First-principles data

Crystal; Symmetry; Functional; Bulk modulus B [GPa]
MgSrTe2; P2/m; r2SCAN+rVV10; 30
Mn2Si; C2/m; DFT-r2SCAN; 133
K3Ca12Bi4Se3I3Br6; Pm-3n; DFT-r2SCAN; 29
Pt3TiY3Zr; P-31m; DFT-r2SCAN; 97